Simulation summary

r2SCAN predicts that Mg2CuAlSe4 [I-42m] has a theoretical largest Eg near the Fermi energy of 1.955 eV and a theoretical electronic gap between occupied and empty levels of 1.955 eV.

r2SCAN predicts that PrNi4Cd [F-43m] has a density of states N(E) averaged over approximately EF ± 0.4 eV of 1.168 states/eV per atom, a spin polarisation in the vicinity of the Fermi level of 68.35 % and a largest local spin magnetic moment μ_spin of 1.934 μB.

r²SCAN+rVV10 gives Sn2PtSe6 [C2/m] a mean interlayer spacing ⟨d⟩ of 5.982 angstrom.

HSE06 gives a (101)-oriented surface of AlIr4 [I4/m, #87] (thickness t = 9.7 Å) a theoretical electronic band gap of 0.00 eV.

PBEsol gives V_Al[0] in AlFeLa2O6 [I4/m, #87] (supercell of 40 atoms) (remark: not the ground state) a total spin magnetic moment of the cell of 15 μB and a largest local spin magnetic moment μ_spin of 2.883 μB.

HSE06 gives In_Zn in ZnCdSeTe [Pmn2_1, #31] (substituted fraction x = 1/8) a theoretical largest Eg near the Fermi energy of 0.932 eV and a theoretical electronic gap between occupied and empty levels of 0.000 eV.

PBEsol predicts that Be_i[0] in Be2SeTe [P-4m2, #115] (32-atom simulation cell, with respect to the elemental phases) has a formation energy of 3.90 eV.

vdW-DF3-opt2 gives Al_In[0] (site 7 of 7) in AlIn7P6As2 [R3m, #160] (48-atom simulation cell, with respect to the elemental phases) (remark: doubtful: it includes the strain energy of another functional's geometry) a formation energy of -0.81 eV.

HSE06 gives SnInCuTe2Se2 [P1, #1] an average volume per atom of 30.2 Å³/atom.

PBEsol predicts that Pd5InGe [P4/mmm] has a density of states N(E) averaged over approximately EF ± 0.4 eV of 0.416 states/eV per atom.

HSE06 predicts that F_O in YLaO3 [P6/mmm, #191] (substituted fraction x = 1/18) has a theoretical largest Eg near the Fermi energy of 3.065 eV and a theoretical electronic gap between occupied and empty levels of 0.000 eV.

LDA predicts that the (100) surface of α-TeO2 [P41212] (7.3 Å film) (remark: doubtful: it includes the strain energy of another functional's geometry) has an E_surf of 0.59 J m⁻².

HISS gives the (010) surface of P4N6O [Pnnm] (3.4 Å film) a theoretical smallest direct gap of 2.776 eV.

SG4 gives Sr12Ag3Pt [R-3] a theoretical electronic band gap of 0.00 eV.

r²SCAN+D3(BJ) gives a neutral In-on-Ga antisite (next to 3 As and 1 P) in In3Ga2P2As3 [Cm] (30-atom cell) a theoretical largest Eg near the Fermi energy of 0.771 eV and a theoretical electronic gap between occupied and empty levels of 0.771 eV.

SevenNet-l3i5 (machine-learned potential) predicts that Cu5Ni6Ta [P2/m, #10] has a min. optical phonon freq. at Γ (imag. as negative) of 83.43 cm^-1.

PBEsol predicts that Li2Mg2BiAs [P-4m2] has a bulk modulus of 41 GPa.

SevenNet-l3i5 (machine-learned potential) predicts that Al3CrLa3Ge2 [P-62m, #189] has an average volume per atom of 22.4 Å³/atom.

HSE06 gives Bi2Ga2Pt4ZrHf3 [C2, #5] a formation energy from the elements of -1.02 eV atom⁻¹.

r2SCAN gives O substituting for N in U2N2Te [I4/mmm] (1 in 10) a density of states N(E) averaged over approximately EF ± 0.4 eV of 0.677 states/eV per atom, a spin polarisation in the vicinity of the Fermi level of 99.46 %, a total spin magnetic moment of the cell of 21 μB and a largest local spin magnetic moment μ_spin of 2.121 μB.

r2SCAN predicts that V_Sb[0] (7-fold site) in HfLa3Sb5 [P6_3/mcm, #193] (supercell of 36 atoms) has a density of states N(E) averaged over approximately EF ± 0.4 eV of 0.282 states/eV per atom.

HSE06 predicts that TiNdGe [P4/nmm, #129] has a magnetic moment per atom of 1.77 μB/atom.

HISS predicts that a (001)-oriented film of GeO2 (roughly 10 Å in thickness, outermost O sites occupied by S) has a theoretical smallest direct gap of 1.455 eV.

HSEsol predicts that AlB2N3 [P6_3mc, #186] has a theoretical largest Eg near the Fermi energy of 5.043 eV and a theoretical electronic gap between occupied and empty levels of 5.043 eV.